compound & symmetry & functional & result \\
\hline
monoclinic Ca5GaBr5 & C2/m, no. 12 & r2SCAN+rVV10 & DOS effective mass m_d* of the conduction band 0.56 m0; effective density of states in the conduction band at 300 K 1.1e+19 per cm³; energy offset of the second conduction band from the first 0.07 eV; hole effective mass m_h* 1.5 m0; density of states effective mass of holes 2.7 m0; effective density of states at the valence band edge at 300 K 1.1e+20 per cm³ \\
monoclinic Ge3SbSe6 & P21/m, no. 11 & r2SCAN+rVV10 & n(Se 4p) per atom summed over filled states 4.3; occupied Se 4p band center relative to the Fermi level -3.05 eV \\
orthorhombic Ca2CuIrN2 & Pmmm, no. 47 & r2SCAN & Cu–N nearest-neighbor distance 1.85 Å; Ir–N nearest-neighbor distance 1.85 Å; Ca–N nearest-neighbor distance 2.51 Å \\
monoclinic Y2AcIn3Te6 & C2/m, no. 12 & r2SCAN+rVV10 & mean atoms-in-molecules (AIM) basin volume for Y 16.9 Å3; mean atoms-in-molecules (AIM) basin volume for In 30.4 Å3; mean atoms-in-molecules (AIM) basin volume for Ac 27.1 Å3; mean atoms-in-molecules (AIM) basin volume for Te 45.0 Å3 \\
tetragonal Sr2CuAu3Ga4 & P-4m2, no. 115 & r2SCAN & Sr 4d projected DOS at the Fermi level (states/eV per Sr atom) 0.52; Cu 3d projected DOS at the Fermi level (states/eV per Cu atom) 0.12; Au 5d projected DOS at the Fermi level (states/eV per Au atom) 0.10; Ga 4s projected DOS at the Fermi level (states/eV per Ga atom) 0.053; Ga 4p projected DOS at the Fermi level (states/eV per Ga atom) 0.55 \\
tetragonal Na4Pb & I4/m, no. 87 & r2SCAN & DOS at E_F 0.22 per eV per atom \\
orthorhombic La3Ni2Ge3 & Cmcm, no. 63 & r2SCAN & unscreened Drude plasma frequency ħω_p 1.90 eV; minimum Drude plasma frequency over polarization directions 1.23 eV; lowest volume plasmon energy E_p 13.68 eV; α_s (opaque sample) 51 %; VLT (10 nm film) 29 %; width of the energy range where the principal components of Re ε differ in sign 0.00 eV \\
monoclinic Pd8Cu2Te & C2/m, no. 12 & r2SCAN & mean atoms-in-molecules (AIM) basin volume for Pd 15.5 Å3; mean atoms-in-molecules (AIM) basin volume for Cu 11.4 Å3; mean atoms-in-molecules (AIM) basin volume for Te 17.8 Å3 \\
monoclinic YUSe4 & C2/m, no. 12 & HSE06 & calculated bandgap 1.72 eV \\
stannite Ag2CdSnSe4 & - & r2SCAN+rVV10 & energy separation ΔE to the next valence band 0.00 eV \\
FePt2 & Immm & r2SCAN & real part ε_1 of the complex permittivity for 633 nm light -5.8; optical dielectric constant (imaginary part, 633 nm) 33 \\
orthorhombic Sc5Zr & Amm2, no. 38 & r2SCAN & mean atoms-in-molecules (AIM) basin volume for Sc 19.9 Å3; mean atoms-in-molecules (AIM) basin volume for Zr 43.1 Å3 \\
orthorhombic CaLa5Pt6 & Immm, no. 71 & r2SCAN & n(La 5d) per atom summed over filled states 2.2; occupied La 5d band center relative to the Fermi level -3.07 eV; n(La 4f) per atom summed over filled states 0.2; occupied La 4f band center relative to the Fermi level -2.67 eV; n(Pt 5d) per atom summed over filled states 9.0; occupied Pt 5d band center relative to the Fermi level -3.28 eV \\
monoclinic RuI3Br & P21/m, no. 11 & HSE06 & calculated lowest direct bandgap 0.93 eV \\
tetragonal Sr2MnPd4Ge3 & P-4m2, no. 115 & r2SCAN & heat of formation -0.68 eV atom⁻¹ \\
C11H11NO5 & P-1 & r2SCAN+rVV10 & V_zz(N) -2.52 ×10²¹ V/m²; EFG asymmetry parameter η at the N site 0.05; magnitude of C_Q(N) 1.24 MHz; highest nuclear quadrupole resonance frequency of nitrogen 0.948 MHz \\
Ti5Rh6Cu & Immm & r2SCAN & heat of formation -0.76 eV atom⁻¹ \\
EuNi2Cu3 & P6/mmm & r2SCAN & CIELAB lightness 79; CIELAB red-green coordinate a* 6; color parameter b* -1; chroma in the CIE L*a*b* colour space 6 \\
rhombohedral MnFe3Si4 & R3, no. 146 & r2SCAN & average Bader charge of Mn 0.23 e; average Bader charge of Fe -0.25 e; average Bader charge of Si 0.13 e \\
triclinic Tl2U3TaO12 & P-1, no. 2 & r2SCAN+U & average Bader charge of Tl 0.84 e; average Bader charge of U 3.02 e; average Bader charge of Ta 3.06 e; average Bader charge of O -1.15 e \\
UNi2Ge2 & I4/mmm & r2SCAN & electronic density of states N(E_F) with SO coupling 0.58 per eV per atom \\
K3FeS3 & P21/c & r2SCAN+rVV10 & bandgap pressure coefficient α_P -9.8 meV/GPa; calculated volume deformation potential of the band gap a_V 0.22 eV; calculated slope of the minimum direct gap vs. ln(V/V_0) 0.22 eV; volume dependence of the magnetic moment, ∂ln m/∂ln V 0.09; modulus of hydrostatic compression 22.6 GPa \\
Cs2Na2P2Se6 & C2/m & r2SCAN+rVV10 & DOS effective mass m_d* of the conduction band 0.66 m0; effective density of states in the conduction band at 300 K 1.4e+19 per cm³; energy offset of the second conduction band from the first 0.40 eV; hole effective mass m_h* 1.1 m0; density of states effective mass of holes 1.7 m0; effective density of states at the valence band edge at 300 K 5.7e+19 per cm³ \\
orthorhombic La2Zn3 & Cmcm, no. 63 & r2SCAN & product of resistivity and electron mean free path along the least favourable axis 32.4 ×10⁻¹⁶ Ω m²; spin polarisation of the current 10 % \\